Calculated properties

Al3PSb2 [P3m1, #156]; r2SCAN; volume: 26 Å³/atom